Calculated properties

## thermal atomic layer deposition of ruthenium on Ru(0001) with RuCp(CO)2Et followed by O₂ and then CH₃OH, doses: 10 Pa for 2 s then 100 Pa for 10 s then 100 Pa for 10 s, with 5 s purges
a mean-field microkinetic model on rev-vdW-DF2 (worse than guessing on published processes) results
remark: this model missed its lab check; the model has no sink for the precursor's carbon, so any that stays limits growth; no sign that the precursor is stable; rests on which adsorbates are assumed to crowd each other; the precursor may go on decomposing, so the real window may end far lower; the film may be impure
maximum ALD window temperature in a 50–400 °C scan: 400 °C

## [RhCl(CO)₂]2 + B₂H₆ thermal ALD of Rh on an Rh(111) substrate, doses: 10 Pa for 2 s then 100 Pa for 10 s, with 5 s purges
a mean-field microkinetic model on r2SCAN+rVV10//rev-vdW-DF2 (worse than guessing on published processes) results
remark: this model missed its lab check; the model has no sink for the precursor's carbon, so any that stays limits growth; no sign that the precursor is stable; saturation is unsure, as dense layers rebuild the surface; the slab's lower magnetic state isn't used
maximum ALD window temperature in a 50–400 °C scan: 200 °C

## thermal ALD of Ir on Ir(111) from IrCl(CO)3, then N2H4, doses: 10 Pa for 2 s then 100 Pa for 10 s, with 5 s purges
a mean-field microkinetic model on rev-vdW-DF2 (worse than guessing on published processes) results
remark: this model missed its lab check; the model has no sink for the precursor's carbon, so any that stays limits growth; no sign that the precursor is stable
maximum ALD window temperature in a 50–400 °C scan: 225 °C